DFT results

Formula & Symmetry & Functional & Electrical resistivity of a square nanowire 8 nm wide at 300 K [micro-ohm cm] \\
\hline
Ge$_2$Se$_3$ & No. 164 & PBEsol & 57.8 \\
Nb6GaC4 & Cmcm & PBEsol & 54.6 \\
Zr$_2$Si & No. 140 & PBEsol & 19.0 \\
BaIn$_2$ & No. 74 & PBEsol & 53.3 \\
Y2InSe & Cmcm & PBEsol & 45.9 \\
Hf$_2$SbO$_2$ & No. 139 & PBEsol & 32.8 \\
ScRh$_6$SiP$_3$ & No. 174 & PBEsol & 124.5 \\
Mg$_2$RuGe & No. 194 & PBEsol & 34.8 \\
Th3P4-type La$_3$S$_4$ & - & PBEsol & 261.0 \\
Ti$_3$GaN & No. 63 & PBEsol & 20.1 \\
LiCu$_2$Si & No. 225 & PBEsol & 15.9 \\
Th$_5$Rh$_2$ & No. 15 & PBEsol & 112.3 \\
Zr$_4$RhSi & No. 97 & PBEsol & 55.4 \\
TiSn$_2$ & No. 70 & PBEsol & 54.7 \\
V6GaC4 & Cmcm & PBEsol & 53.7 \\
In$_3$GeO$_6$ & No. 148 & PBEsol & 56.3 \\
GaZr3N2 & P63/mmc & PBEsol & 78.4 \\
In$_2$SbSe & No. 123 & PBEsol & 29.1 \\
In2AsS & P4/mmm & PBEsol & 22.5 \\
La$_3$ZnN & No. 62 & PBEsol & 188.3 \\
HoRu2SiC & Cmcm & PBEsol & 40.1 \\
Sc$_5$Pd$_4$Si$_6$ & No. 71 & PBEsol & 46.2 \\
NbRhP & No. 62 & PBEsol & 138.3 \\
Ca2AlSi3 & Imm2 & PBEsol & 37.5 \\
fcc Ca & No. 225 & PBEsol & 32.3 \\
ScZrOs2 & Fm-3m & PBEsol & 14.8 \\
Y4N3 & R-3m & PBEsol & 36.0 \\
beta-Nb$_2$N & No. 162 & PBEsol & 33.0 \\
NiBe2 & Fddd & PBEsol & 17.6 \\
Sn2Te3 & P-3m1 & PBEsol & 47.0 \\
Pd$_5$Se$_2$ & No. 15 & PBEsol & 112.9 \\
TiVC$_2$ & No. 166 & PBEsol & 35.1 \\